DFT results

[rev-vdW-DF2] clean Co(0001), ordered monolayer of the carboxylic acid C13H10O2 (R-COOH → RCOO* + ½ H2, R = biphenyl-4-yl), grafting density 4.76 molecules/nm², 2 per simulation cell (remark: this kind of calculation missed its lab check; such tilts were far too large): avg. tail tilt vs. surface normal = 2 degrees
[rev-vdW-DF2] bare tetragonal SrTiO3(001), TiO2-ended, ordered monolayer of the sulfonic acid C4H10O3S (R-SO3H → RSO3* + H*, R = butyl, H* on a surface anion), grafting density 2.2 molecules/nm², 2 per simulation cell (remark: this kind of calculation missed its lab check; such tilts were far too large): avg. tail tilt vs. surface normal = 72.5 degrees